Calculated properties

the Si_2O≡Si• dangling bond with added OH, near the HfSiO4/Si(001) interface (0.6 Å from the bottom HfSiO4/Si(001) interface (interface 2), on the Si side) was studied in HISS (remark: one site in one model; shallow levels aren't counted; a lower structure may be missing), where its stable charge state throughout the Si band gap equals 0.00 e.